Computed values

r2SCAN predicts that AlGa₂Dy₂ in Immm has a shear modulus of 52 GPa and an elastic modulus of 127 GPa.
r²SCAN+rVV10 predicts that Zr₄PbS₈ in R-3m has a ρ of 4.31 g/cm³, a decomposition energy ΔEd (compound minus competing phases) of 40 meV atom⁻¹, a cohesive energy per atom of 5.58 eV atom⁻¹ and a density of states at the Fermi level of 0.40 per eV per atom.
r2SCAN gives the (01-18) surface of ZrNb2Fe9 in R-3m a workfunction of 3.96 eV.
r²SCAN+rVV10 predicts that BiScO4 in P2/c has a V/N of 12.5 Å³/atom.
r2SCAN predicts that RuLa₁₆O₁₆Se₃S₈ in Cm has a ρ of 5.63 g/cm³, a decomposition energy ΔEd (compound minus competing phases) of 126 meV atom⁻¹ and a cohesive energy per atom of 6.38 eV atom⁻¹.
r2SCAN gives ZnNaKAs₂O₇ in P2₁/c an elongation of the Wulff shape of 1.4, a flatness of the Wulff polyhedron of 1.17, a fractional area of the dominant set of symmetry-equivalent faces on the Wulff polyhedron of 40 %, a surface energy weighted by Wulff facet area fractions of 0.505 J m⁻² and a ΔEf (5 nm particle) of -1.636 eV atom⁻¹.
r2SCAN predicts that NbZr₂ScC₄ in R-3m has a ρ of 6.12 g/cm³, a decomposition energy ΔEd (compound minus competing phases) of 71 meV atom⁻¹, a cohesive energy per atom of 7.34 eV atom⁻¹ and a density of states at the Fermi level of 0.16 per eV per atom.
r2SCAN predicts that Mn4Co11Ge5 in R-3m has an enthalpy of formation of -0.23 eV atom⁻¹.
r2SCAN gives Al₂Ru₃Ge (010) in Cmmm a surface energy per unit area of 2.08 J m⁻².
r2SCAN gives CoTaB in P-62m a surface energy weighted by Wulff facet area fractions of 3.295 J m⁻², a flatness of the Wulff polyhedron of 1.04, an elongation of the Wulff shape of 1, a Wulff shape sphericity Ψ of 0.96 and a ΔEf (5 nm particle) of -0.333 eV atom⁻¹.
r²SCAN+rVV10 predicts that WIn₃₁Te₁₆S₃₂ in Cm has a V/N of 30.7 Å³/atom.
r²SCAN+rVV10 predicts that PaNBr (0001) in R-3m has an E_vac − E_CBM (semilocal DFT) of 3.86 eV and a semilocal ionisation potential IP = E_vac − EV of 4.30 eV.